Relaxed structures from a DFT study of Mo substituting for Si at the coincidence interface of C54 TiSi2(001) with Si-terminated 3C-SiC(111)

They can include metastable forms and reference structures, such as a clean host or a free molecule. Learned potentials proposed many of the starting structures, and made any amorphous part.

A periodic cell (C28MoSi69Ti21), relaxed in r2SCAN with the first 23 atoms held:
119
Lattice="7.1153 4.1324 0 -7.1577 4.1324 0 -0.29 -1.2874 25.1803" pbc="T T T"
Si -1.06 2.913 21.237
Si 0.956 5.28 21.221
Si -0.024 -0.039 21.256
Si 2.013 2.316 21.264
Si -4.133 3.515 21.3
Si 4.022 4.667 21.301
Si -2.12 5.855 21.264
C 3.356 1.147 21.791
C 0.277 1.771 21.862
C -2.76 2.281 21.937
C -5.852 2.922 21.937
C 5.426 3.492 21.93
C 2.333 4.121 21.936
C -0.731 4.649 21.858
Ti -1.344 1.059 23.666
Si -1.376 4.418 23.725
Si 1.046 -0.406 23.824
Si 0.933 2.021 23.757
Si 5.71 2.688 23.832
Si -3.173 2.805 23.844
Si 2.775 3.618 23.831
Ti 0.907 5.341 23.764
Ti 3.352 1.139 23.972
Ti 0.069 4.492 0.614
Si -2.313 2.999 0.733
Ti -4.6 4.464 0.732
Ti 4.75 4.507 0.729
Si 2.485 5.963 0.749
Si 0.126 1.753 0.765
Si 0.015 7.227 0.791
Si 2.399 3.068 0.884
Si -2.264 5.916 0.884
Si 0.058 3.104 2.848
Ti 0.118 0.356 2.901
Si -2.215 1.732 2.898
Si 2.507 1.716 2.907
Si -4.708 3.104 2.902
Si 4.838 3.126 2.912
Ti -2.281 4.452 2.893
Ti 2.468 4.516 2.904
Si 0.127 5.862 2.854
Si -1.097 1.016 5.007
Ti -3.457 2.418 5.012
Ti 1.291 2.423 5.006
Si -5.822 3.806 5.019
Si -1.046 3.834 5.013
Si 3.689 3.803 5.027
Si 1.247 5.146 5.029
Si -3.489 5.164 5.023
Ti -1.093 6.54 5.008
Si 1.309 1.013 7.124
Ti -1.066 2.421 7.097
Si -3.411 3.817 7.132
Si 6.098 3.804 7.109
Si 3.645 5.152 7.13
Ti 1.314 6.54 7.136
Ti 3.691 2.414 7.161
Si 1.341 3.816 7.152
Si -1.124 5.16 7.172
Si 0.178 1.807 9.172
Si -2.27 3.058 9.237
Ti 4.882 4.47 9.213
Si 0.043 7.18 9.22
Ti -4.613 4.492 9.277
Ti 0.127 4.486 9.298
Si 2.574 5.872 9.302
Si 2.512 3.128 9.354
Si -2.243 5.952 9.377
Mo 0.228 0.352 11.154
Si -2.256 1.669 11.313
Si 2.522 1.804 11.431
Si 0.092 2.993 11.39
Si -4.625 3.132 11.45
Ti -2.214 4.417 11.39
Si 0.198 5.949 11.449
Ti 2.414 4.485 11.566
Ti 5.129 3.217 11.818
Si 0.011 -0.007 13.657
Si 2.012 2.29 13.739
Si -1.022 2.966 13.718
Si 4.037 4.737 13.746
Si -4.151 3.491 13.77
Si 0.891 5.337 13.767
Si -2.142 5.74 13.782
C 5.371 3.469 14.271
C 2.309 4.121 14.279
C 0.301 1.759 14.371
C -2.738 2.348 14.369
C -5.844 2.925 14.42
C -3.835 5.248 14.447
C -0.734 4.683 14.451
Si 5.375 3.493 16.203
Si 2.313 4.106 16.226
Si 0.295 1.739 16.254
Si -2.759 2.33 16.256
Si -5.838 2.922 16.276
Si -0.745 4.684 16.302
Si -3.821 5.266 16.298
C -1.407 1.129 16.849
C 3.679 2.925 16.849
C 1.645 0.554 16.906
C -4.463 1.73 16.866
C 0.628 3.509 16.878
C -2.447 4.092 16.901
C -0.423 6.466 16.876
Si -1.405 1.132 18.747
Si 1.659 0.555 18.78
Si -4.452 1.727 18.758
Si 3.687 2.919 18.752
Si 0.625 3.498 18.755
Si -2.448 4.092 18.775
Si -0.421 6.469 18.755
C -0.039 -0.032 19.381
C 1.984 2.341 19.373
C -1.087 2.902 19.359
C -4.141 3.482 19.397
C 4.023 4.676 19.398
C 0.955 5.278 19.364
C -2.101 5.874 19.37

A periodic cell (C28MoSi69Ti21), relaxed in r2SCAN with the first 23 atoms held:
119
Lattice="7.1153 4.1324 0 -7.1577 4.1324 0 -0.29 -1.2874 25.1803" pbc="T T T"
Si -1.06 2.913 21.237
Si 0.956 5.28 21.221
Si -0.024 -0.039 21.256
Si 2.013 2.316 21.264
Si -4.133 3.515 21.3
Si 4.022 4.667 21.301
Si -2.12 5.855 21.264
C 3.356 1.147 21.791
C 0.277 1.771 21.862
C -2.76 2.281 21.937
C -5.852 2.922 21.937
C 5.426 3.492 21.93
C 2.333 4.121 21.936
C -0.731 4.649 21.858
Ti -1.344 1.059 23.666
Si -1.376 4.418 23.725
Si 1.046 -0.406 23.824
Si 0.933 2.021 23.757
Si 5.71 2.688 23.832
Si -3.173 2.805 23.844
Si 2.775 3.618 23.831
Ti 0.907 5.341 23.764
Ti 3.352 1.139 23.972
Ti 0.024 4.46 0.618
Si -2.358 2.975 0.733
Ti -4.643 4.444 0.747
Ti 4.713 4.484 0.728
Si 0.087 1.728 0.782
Si 2.443 5.941 0.758
Si -0.026 7.205 0.791
Si 2.36 3.046 0.886
Si -2.305 5.892 0.891
Ti 0.013 0.322 2.915
Si -2.327 1.705 2.904
Si 2.386 1.701 2.928
Si -4.835 3.08 2.918
Si -0.039 3.077 2.863
Si 4.726 3.102 2.908
Ti -2.398 4.429 2.904
Ti 2.358 4.493 2.91
Si 0.02 5.834 2.861
Si -1.241 0.968 5.001
Ti -3.593 2.375 5.014
Si 3.548 3.743 5.031
Si -1.196 3.776 5.008
Si -3.651 5.124 5.043
Si 1.115 5.112 5.034
Ti -1.233 6.493 5.002
Ti 1.144 2.361 5.06
Si -5.936 3.789 5.08
Ti -1.236 2.37 7.087
Si 5.901 3.777 7.103
Si -1.292 5.09 7.126
Si 3.454 5.114 7.096
Ti 3.507 2.362 7.191
Si -3.611 3.766 7.157
Si 1.137 3.772 7.163
Ti 1.086 6.499 7.187
Si 0.999 1.01 7.381
Si -2.462 2.981 9.163
Ti 4.506 4.287 9.193
Si -0.186 7.327 9.249
Ti -0.017 4.541 9.298
Si -2.332 5.804 9.29
Si 2.378 5.826 9.302
Si 1.992 2.861 9.368
Ti -4.733 4.395 9.419
Mo -0.374 1.571 9.794
Si 3.279 1.994 11.263
Ti -2.078 4.233 11.34
Si -2.355 1.526 11.392
Si 0.781 0.161 11.469
Si -4.336 2.926 11.517
Si 0.261 3.148 11.521
Si 0.325 5.719 11.529
Ti 5.532 3.178 11.584
Ti 2.497 4.386 11.613
Si 2.079 2.328 13.633
Si 0.126 -0.011 13.748
Si -0.986 2.984 13.716
Si 4.174 4.75 13.704
Si -2.036 5.77 13.701
Si -4.056 3.491 13.779
Si 0.99 5.334 13.805
C 2.424 4.129 14.247
C 0.375 1.768 14.34
C 5.491 3.483 14.251
C -2.666 2.348 14.403
C -5.748 2.927 14.444
C -0.658 4.696 14.45
C -3.752 5.28 14.37
Si 0.357 1.747 16.239
Si 5.45 3.497 16.204
Si 2.387 4.107 16.206
Si -3.758 5.283 16.249
Si -2.704 2.331 16.267
Si -5.772 2.923 16.296
Si -0.69 4.694 16.293
C -1.345 1.134 16.847
C 3.743 2.93 16.831
C 1.709 0.566 16.887
C -4.408 1.726 16.872
C 0.688 3.515 16.856
C -2.398 4.104 16.886
C -0.364 6.469 16.883
Si -1.369 1.135 18.746
Si 3.722 2.921 18.745
Si 0.659 3.501 18.744
Si 1.697 0.561 18.771
Si -4.42 1.726 18.761
Si -2.419 4.099 18.766
Si -0.388 6.472 18.759
C -0.006 -0.028 19.377
C 2.013 2.345 19.366
C -1.059 2.908 19.35
C -4.113 3.484 19.391
C 4.054 4.677 19.395
C 0.983 5.278 19.363
C -2.074 5.877 19.368

A periodic cell (C28MoSi69Ti21), relaxed in r2SCAN with the first 23 atoms held:
119
Lattice="7.1153 4.1324 0 -7.1577 4.1324 0 -0.29 -1.2874 25.1803" pbc="T T T"
Si -1.06 2.913 21.237
Si 0.956 5.28 21.221
Si -0.024 -0.039 21.256
Si 2.013 2.316 21.264
Si -4.133 3.515 21.3
Si 4.022 4.667 21.301
Si -2.12 5.855 21.264
C 3.356 1.147 21.791
C 0.277 1.771 21.862
C -2.76 2.281 21.937
C -5.852 2.922 21.937
C 5.426 3.492 21.93
C 2.333 4.121 21.936
C -0.731 4.649 21.858
Ti -1.344 1.059 23.666
Si -1.376 4.418 23.725
Si 1.046 -0.406 23.824
Si 0.933 2.021 23.757
Si 5.71 2.688 23.832
Si -3.173 2.805 23.844
Si 2.775 3.618 23.831
Ti 0.907 5.341 23.764
Ti 3.352 1.139 23.972
Ti 0.063 4.522 0.608
Si -2.319 3.029 0.73
Ti -4.607 4.496 0.731
Ti 4.742 4.54 0.716
Si 2.477 5.991 0.742
Si 0.113 1.783 0.76
Si 0.005 7.264 0.78
Si 2.39 3.101 0.878
Si -2.273 5.951 0.878
Si -0.001 3.152 2.832
Si 0.062 5.911 2.844
Ti 0.054 0.4 2.889
Si -2.283 1.776 2.885
Si 2.438 1.764 2.899
Si -4.784 3.15 2.896
Si 4.772 3.177 2.893
Ti -2.351 4.502 2.881
Ti 2.396 4.565 2.894
Si -1.17 1.099 4.979
Ti -3.522 2.514 4.992
Ti 1.224 2.498 4.992
Si -5.869 3.896 5.029
Si -1.108 3.915 4.977
Si 3.62 3.889 5.006
Si -3.562 5.249 5.013
Si 1.183 5.252 5.02
Ti -1.158 6.627 4.984
Ti -1.176 2.524 7.052
Si -3.565 3.918 7.138
Si 1.198 3.879 7.113
Si 5.994 3.924 7.088
Si -1.238 5.238 7.105
Si 3.521 5.275 7.079
Si 1.16 1.131 7.162
Ti 3.589 2.518 7.152
Ti 1.138 6.65 7.193
Ti 4.685 4.512 9.15
Si -0.124 1.74 9.215
Si -2.379 3.167 9.162
Ti 0.04 4.593 9.229
Si 2.3 3.237 9.256
Si -2.291 5.997 9.293
Si 2.455 6.006 9.258
Ti -4.753 4.619 9.379
Si -0.119 7.482 9.37
Si -1.828 1.825 11.175
Si 3.243 2.118 11.294
Mo 0.74 2.716 11.296
Ti -1.99 4.437 11.312
Ti 2.85 4.644 11.386
Si 0.77 0.179 11.45
Si -4.228 3.103 11.466
Si 0.391 5.41 11.592
Ti 5.536 3.154 11.705
Si 1.996 2.29 13.683
Si -0.964 2.87 13.714
Si 4.099 4.66 13.715
Si -2.066 5.709 13.746
Si 0.099 -0.125 13.794
Si -4.075 3.439 13.779
Si 1 5.242 13.833
C 5.459 3.412 14.274
C 0.339 1.648 14.4
C -2.677 2.28 14.376
C 2.382 4.049 14.358
C -0.68 4.61 14.448
C -3.793 5.231 14.374
C -5.75 2.845 14.462
Si 5.428 3.446 16.221
Si 0.333 1.68 16.278
Si -2.717 2.282 16.255
Si -5.78 2.868 16.31
Si 2.369 4.055 16.255
Si -0.71 4.632 16.299
Si -3.782 5.237 16.259
C 1.696 0.513 16.909
C -1.372 1.085 16.866
C -4.414 1.684 16.893
C 3.729 2.878 16.86
C 0.664 3.46 16.883
C -2.419 4.057 16.888
C -0.378 6.418 16.885
Si 1.69 0.532 18.783
Si -1.385 1.107 18.755
Si -4.425 1.702 18.771
Si 3.714 2.889 18.758
Si 0.645 3.471 18.757
Si -2.43 4.071 18.768
Si -0.396 6.441 18.76
C -0.016 -0.053 19.381
C 2.004 2.32 19.375
C -1.071 2.883 19.359
C -4.119 3.461 19.403
C 4.044 4.651 19.407
C 0.976 5.255 19.368
C -2.079 5.85 19.375

A periodic cell (C28MoSi69Ti21), relaxed in r2SCAN with the first 23 atoms held:
119
Lattice="7.1153 4.1324 0 -7.1577 4.1324 0 -0.29 -1.2874 25.1803" pbc="T T T"
Si -1.06 2.913 21.237
Si 0.956 5.28 21.221
Si -0.024 -0.039 21.256
Si 2.013 2.316 21.264
Si -4.133 3.515 21.3
Si 4.022 4.667 21.301
Si -2.12 5.855 21.264
C 3.356 1.147 21.791
C 0.277 1.771 21.862
C -2.76 2.281 21.937
C -5.852 2.922 21.937
C 5.426 3.492 21.93
C 2.333 4.121 21.936
C -0.731 4.649 21.858
Ti -1.344 1.059 23.666
Si -1.376 4.418 23.725
Si 1.046 -0.406 23.824
Si 0.933 2.021 23.757
Si 5.71 2.688 23.832
Si -3.173 2.805 23.844
Si 2.775 3.618 23.831
Ti 0.907 5.341 23.764
Ti 3.352 1.139 23.972
Ti 0.024 4.46 0.618
Si -2.359 2.972 0.736
Ti -4.64 4.44 0.744
Ti 4.715 4.483 0.736
Si 0.092 1.726 0.777
Si 2.442 5.932 0.761
Si -0.026 7.205 0.796
Si 2.361 3.046 0.887
Si -2.301 5.896 0.896
Ti 0.015 0.325 2.918
Si -2.317 1.705 2.92
Si 2.406 1.691 2.92
Si -4.802 3.068 2.913
Si -0.047 3.074 2.853
Si 4.726 3.099 2.925
Ti -2.385 4.425 2.906
Ti 2.363 4.487 2.921
Si 0.023 5.834 2.869
Si -1.235 0.959 5.03
Ti -3.581 2.369 5.046
Ti 1.162 2.37 5.012
Si -5.936 3.732 5.032
Si -1.17 3.791 5.026
Si -3.626 5.115 5.041
Si 1.105 5.106 5.048
Ti -1.229 6.498 5.028
Si 3.562 3.771 5.061
Si 1.139 0.922 7.104
Ti -1.263 2.374 7.114
Si 1.2 3.767 7.142
Ti 3.516 2.374 7.19
Si -3.639 3.769 7.168
Si 5.918 3.751 7.174
Si -1.327 5.13 7.175
Si 3.458 5.104 7.202
Ti 1.107 6.48 7.221
Si 0.099 1.817 9.06
Si -2.475 3.067 9.212
Ti -0.078 4.356 9.248
Ti 4.726 4.437 9.312
Si 2.294 2.98 9.423
Ti -4.883 4.387 9.361
Si -2.502 5.872 9.379
Si -0.118 7.08 9.424
Si 2.232 5.817 9.47
Si -0.107 0.694 11.053
Si -3.192 1.962 11.243
Si -0.057 3.058 11.446
Ti -2.334 4.367 11.409
Si 2.76 1.677 11.478
Si 0.045 5.492 11.453
Ti 5.264 3.042 11.654
Ti 2.303 4.222 11.713
Mo -5.534 3.261 11.904
Si 0.072 0.002 13.708
Si 2.062 2.278 13.738
Si -0.997 2.979 13.709
Si 4.078 4.726 13.673
Si -3.949 3.582 13.756
Si 0.976 5.309 13.776
Si -2.086 5.753 13.759
C 5.451 3.493 14.227
C 0.346 1.756 14.348
C -5.726 2.937 14.333
C 2.37 4.103 14.277
C -2.669 2.327 14.372
C -0.671 4.7 14.441
C -3.755 5.305 14.493
Si 0.34 1.742 16.244
Si -5.761 2.942 16.232
Si 5.431 3.508 16.19
Si 2.364 4.104 16.217
Si -2.708 2.326 16.252
Si -0.692 4.695 16.291
Si -3.76 5.292 16.318
C -1.357 1.134 16.847
C -4.42 1.735 16.846
C -0.357 6.482 16.841
C 1.695 0.562 16.89
C 3.735 2.946 16.855
C 0.673 3.51 16.864
C -2.396 4.097 16.895
Si -1.377 1.135 18.746
Si 0.652 3.499 18.748
Si -0.385 6.477 18.74
Si 1.687 0.556 18.774
Si -4.428 1.732 18.751
Si 3.719 2.93 18.755
Si -2.417 4.094 18.771
C -0.014 -0.029 19.376
C 2.01 2.343 19.365
C -1.061 2.905 19.355
C -4.116 3.485 19.389
C 4.046 4.684 19.395
C 0.979 5.28 19.356
C -2.072 5.879 19.36

A periodic cell (C28MoSi69Ti21), relaxed in r2SCAN with the first 23 atoms held:
119
Lattice="7.1153 4.1324 0 -7.1577 4.1324 0 -0.29 -1.2874 25.1803" pbc="T T T"
Si -1.06 2.913 21.237
Si 0.956 5.28 21.221
Si -0.024 -0.039 21.256
Si 2.013 2.316 21.264
Si -4.133 3.515 21.3
Si 4.022 4.667 21.301
Si -2.12 5.855 21.264
C 3.356 1.147 21.791
C 0.277 1.771 21.862
C -2.76 2.281 21.937
C -5.852 2.922 21.937
C 5.426 3.492 21.93
C 2.333 4.121 21.936
C -0.731 4.649 21.858
Ti -1.344 1.059 23.666
Si -1.376 4.418 23.725
Si 1.046 -0.406 23.824
Si 0.933 2.021 23.757
Si 5.71 2.688 23.832
Si -3.173 2.805 23.844
Si 2.775 3.618 23.831
Ti 0.907 5.341 23.764
Ti 3.352 1.139 23.972
Ti 0.088 4.493 0.616
Si -2.295 2.998 0.737
Ti -4.586 4.462 0.73
Ti 4.767 4.505 0.736
Si 2.503 5.964 0.747
Si 0.143 1.75 0.764
Si 0.034 7.226 0.797
Si 2.417 3.064 0.886
Si -2.248 5.912 0.884
Si 0.111 3.098 2.849
Ti 0.171 0.354 2.902
Si -2.145 1.725 2.909
Si 2.562 1.709 2.904
Si -4.644 3.097 2.9
Si 4.902 3.116 2.917
Ti -2.223 4.448 2.897
Ti 2.531 4.507 2.903
Si 0.179 5.854 2.857
Si -1.044 0.969 5.044
Ti -3.388 2.411 5.014
Ti 1.353 2.406 5.005
Si -5.753 3.788 4.995
Si -0.987 3.823 5.019
Si 3.767 3.779 5.031
Si 1.322 5.132 5.011
Si -3.419 5.169 5.031
Ti -1.021 6.535 5.027
Si 1.43 0.957 7.111
Ti -0.966 2.403 7.1
Si -3.328 3.808 7.119
Si 1.429 3.81 7.125
Si 3.759 5.138 7.125
Ti 1.398 6.515 7.103
Ti 3.795 2.417 7.196
Si -1.019 5.168 7.184
Si 6.305 3.725 7.263
Si 0.309 1.668 9.118
Si -2.191 3.031 9.213
Si 2.608 5.788 9.214
Si 2.504 3.098 9.328
Ti 0.168 4.362 9.283
Ti 4.986 4.499 9.257
Ti -4.417 4.58 9.3
Si -1.932 6.052 9.434
Mo 0.518 7.247 9.759
Si -2.535 1.719 11.331
Si 0.048 0.72 11.387
Si 3.037 2.038 11.446
Ti -2.292 4.359 11.363
Si -4.571 3.085 11.459
Si 0.034 3.103 11.46
Si -0.067 5.655 11.526
Ti 2.345 4.493 11.553
Ti 5.244 3.334 11.867
Si -0.061 0.009 13.75
Si 1.974 2.328 13.669
Si -1.092 2.99 13.717
Si 3.977 4.773 13.726
Si -4.211 3.522 13.764
Si 0.848 5.352 13.766
Si -2.184 5.765 13.768
C 5.317 3.498 14.27
C 2.261 4.142 14.28
C 0.258 1.776 14.351
C -2.798 2.374 14.375
C -5.899 2.953 14.415
C -3.88 5.277 14.429
C -0.78 4.703 14.457
Si 0.268 1.755 16.247
Si 5.34 3.511 16.211
Si 2.281 4.119 16.218
Si -2.798 2.347 16.257
Si -5.874 2.939 16.282
Si -0.78 4.698 16.302
Si -3.851 5.286 16.285
C -1.435 1.147 16.843
C 3.649 2.941 16.846
C 1.618 0.57 16.9
C -4.498 1.743 16.862
C 0.599 3.521 16.87
C -2.48 4.108 16.9
C -0.456 6.48 16.877
Si -1.422 1.142 18.745
Si 1.643 0.564 18.778
Si -4.473 1.735 18.757
Si 3.669 2.927 18.752
Si 0.607 3.504 18.752
Si -2.468 4.101 18.775
Si -0.44 6.477 18.756
C -0.054 -0.024 19.378
C 1.969 2.347 19.371
C -1.102 2.911 19.357
C -4.157 3.488 19.394
C 4.008 4.683 19.394
C 0.939 5.284 19.362
C -2.117 5.881 19.369

A periodic cell (C28MoSi69Ti21), relaxed in r2SCAN with the first 23 atoms held:
119
Lattice="7.1153 4.1324 0 -7.1577 4.1324 0 -0.29 -1.2874 25.1803" pbc="T T T"
Si -1.06 2.913 21.237
Si 0.956 5.28 21.221
Si -0.024 -0.039 21.256
Si 2.013 2.316 21.264
Si -4.133 3.515 21.3
Si 4.022 4.667 21.301
Si -2.12 5.855 21.264
C 3.356 1.147 21.791
C 0.277 1.771 21.862
C -2.76 2.281 21.937
C -5.852 2.922 21.937
C 5.426 3.492 21.93
C 2.333 4.121 21.936
C -0.731 4.649 21.858
Ti -1.344 1.059 23.666
Si -1.376 4.418 23.725
Si 1.046 -0.406 23.824
Si 0.933 2.021 23.757
Si 5.71 2.688 23.832
Si -3.173 2.805 23.844
Si 2.775 3.618 23.831
Ti 0.907 5.341 23.764
Ti 3.352 1.139 23.972
Ti 0.064 4.507 0.615
Si -2.322 3.015 0.738
Ti -4.606 4.483 0.74
Ti 4.746 4.526 0.729
Si 0.122 1.768 0.77
Si 2.48 5.977 0.751
Si 0.008 7.246 0.793
Si 2.392 3.087 0.888
Si -2.269 5.937 0.889
Ti 0.071 0.379 2.908
Si 2.459 1.745 2.919
Si -2.25 1.758 2.907
Si -4.744 3.126 2.904
Si 0.02 3.125 2.852
Si 4.783 3.157 2.915
Ti -2.323 4.481 2.902
Ti 2.426 4.541 2.915
Si 0.085 5.887 2.858
Si -1.15 1.057 5.023
Ti -3.498 2.468 5.024
Ti 1.255 2.476 5.03
Si -5.852 3.835 5.009
Si -1.08 3.867 5.014
Si -3.529 5.218 5.037
Si 1.204 5.199 5.042
Ti -1.145 6.58 5.006
Si 3.655 3.875 5.054
Si 1.244 1.02 7.11
Ti -1.114 2.456 7.12
Si 6.066 3.844 7.145
Si -1.208 5.194 7.136
Ti 3.639 2.472 7.189
Si -3.519 3.873 7.152
Si 1.281 3.914 7.193
Si 3.549 5.279 7.193
Ti 1.217 6.616 7.175
Si 0.168 1.762 9.132
Si -2.571 2.926 9.183
Ti 4.753 4.412 9.211
Ti -0.104 4.332 9.293
Si -2.292 5.916 9.35
Si 2.321 3.084 9.427
Ti -4.726 4.525 9.37
Si -0.045 7.209 9.418
Mo 2.146 5.676 9.542
Si 0.458 0.546 11.243
Si -2.628 1.601 11.28
Ti -2.137 4.31 11.321
Si 3.211 1.93 11.381
Si 0.072 2.957 11.467
Si -4.471 3.135 11.511
Si 0.272 5.651 11.48
Ti 5.47 3.234 11.762
Ti 2.394 4.221 11.828
Si 0.036 -0.077 13.73
Si 2.045 2.267 13.686
Si -1.005 2.926 13.722
Si 4.106 4.715 13.724
Si -2.105 5.72 13.726
Si -4.136 3.45 13.787
Si 0.928 5.3 13.793
C 0.335 1.7 14.34
C 5.418 3.441 14.265
C 2.36 4.086 14.273
C -2.71 2.32 14.376
C -5.816 2.891 14.444
C -0.705 4.651 14.442
C -3.8 5.224 14.403
Si 0.326 1.705 16.243
Si 5.407 3.467 16.207
Si 2.347 4.076 16.211
Si -2.736 2.306 16.259
Si -5.816 2.895 16.297
Si -0.724 4.66 16.294
Si -3.791 5.247 16.272
C -1.38 1.106 16.843
C 3.706 2.901 16.84
C 1.676 0.533 16.898
C -4.439 1.702 16.864
C 0.653 3.481 16.856
C -2.427 4.073 16.892
C -0.402 6.439 16.881
Si -1.39 1.119 18.745
Si 3.702 2.904 18.75
Si 0.639 3.481 18.745
Si 1.677 0.543 18.777
Si -4.438 1.711 18.758
Si -2.436 4.08 18.771
Si -0.409 6.453 18.759
C -0.025 -0.043 19.377
C 1.996 2.329 19.368
C -1.074 2.892 19.352
C -4.129 3.469 19.393
C 4.036 4.663 19.394
C 0.967 5.263 19.36
C -2.091 5.862 19.369

A slab (C28MoSi69Ti21, net moment 1 μB), relaxed in r2SCAN with the first 23 atoms held:
119
Lattice="7.1153 4.1324 0 -7.1577 4.1324 0 0 0 36.32" pbc="T T F"
Si 2.013 2.316 14.02
Si -1.06 2.913 13.993
Si 0.956 5.28 13.977
Si -2.12 5.855 14.02
Si -0.066 8.226 14.012
Si -4.133 3.515 14.056
Si 4.022 4.667 14.057
C -3.802 5.279 14.547
C 0.277 1.771 14.618
C -0.731 4.649 14.614
C -2.76 2.281 14.693
C 5.426 3.492 14.686
C 2.333 4.121 14.692
C 1.263 7.054 14.693
Ti -1.344 1.059 16.422
Si 0.933 2.021 16.514
Si -1.376 4.418 16.481
Ti 0.907 5.341 16.52
Si -3.173 2.805 16.6
Si 2.775 3.618 16.587
Si -6.112 3.726 16.58
Si -1.448 6.82 16.588
Ti -3.806 5.271 16.728
Si 2.005 2.318 6.502
Si -1.057 2.916 6.504
Si -4.112 3.499 6.5
Si 4.035 4.677 6.502
Si 0.969 5.273 6.504
Si -2.089 5.854 6.5
Si -0.063 8.226 6.503
C 0.304 1.733 7.103
C -2.753 2.316 7.102
C 5.397 3.494 7.097
C 2.332 4.092 7.099
C -0.728 4.682 7.11
C -3.79 5.271 7.101
C 1.301 7.046 7.101
Si 0.304 1.729 9.001
Si -2.756 2.318 8.999
Si 5.394 3.498 8.995
Si 2.331 4.09 8.998
Si -0.733 4.682 9.003
Si -3.792 5.273 8.999
Si 1.302 7.044 9
C -1.395 1.134 9.616
C 3.695 2.912 9.617
C 0.629 3.503 9.615
C -2.433 4.091 9.619
C -5.487 4.682 9.621
C 2.664 5.857 9.62
C -0.396 6.454 9.614
Si -1.398 1.134 11.507
Si 3.695 2.909 11.511
Si 0.625 3.494 11.501
Si -2.439 4.093 11.512
Si -5.484 4.684 11.516
Si 2.671 5.859 11.512
Si -0.405 6.46 11.501
C 1.986 2.336 12.121
C -1.083 2.905 12.113
C -4.131 3.482 12.143
C 0.964 5.272 12.117
C -2.089 5.87 12.121
C -0.07 8.229 12.126
C 4.029 4.672 12.152
Ti -0.231 3.205 18.557
Si -0.169 0.468 18.716
Si -2.611 1.716 18.68
Ti -4.901 3.179 18.685
Ti 4.454 3.222 18.677
Si 2.183 4.674 18.694
Si -0.291 5.939 18.738
Si 2.1 1.78 18.829
Si -2.562 4.633 18.83
Si -0.267 1.819 20.801
Ti -2.608 3.172 20.848
Si -0.192 4.581 20.81
Ti 2.142 3.232 20.859
Si -4.977 4.568 20.863
Si 4.572 4.586 20.86
Si 2.081 5.947 20.864
Si -2.641 5.974 20.865
Ti -0.248 7.336 20.855
Ti 0.96 1.141 22.966
Si 3.362 2.523 22.985
Si -1.366 2.553 22.969
Si -3.832 3.879 22.99
Si 0.912 3.866 22.994
Si 5.677 3.864 22.963
Ti -1.42 5.256 22.968
Ti 3.328 5.276 22.988
Si 0.985 6.665 22.984
Ti -1.423 1.137 25.063
Si -3.772 2.534 25.141
Si 0.968 2.513 25.136
Si -6.224 3.891 25.123
Si -1.46 3.867 25.132
Si 3.286 3.878 25.089
Ti -3.802 5.269 25.14
Ti 0.941 5.273 25.132
Si -1.39 6.648 25.102
Si -0.305 0.381 27.188
Si -2.622 1.732 27.231
Ti 4.467 3.082 27.19
Si 2.124 1.826 27.269
Ti -5 3.25 27.341
Ti -0.225 3.189 27.317
Si -2.616 4.532 27.326
Si 2.167 4.621 27.257
Si -0.272 6.005 27.281
Mo 0.617 1.368 29.228
Si 5.32 4.45 29.235
Ti 2.679 3.288 29.341
Ti -2.23 2.908 29.402
Ti -1.639 5.674 29.415
Si 2.481 5.824 29.401
Si 0.479 7.105 29.374
Si -4.09 4.822 29.499
Si 0.156 3.786 29.9
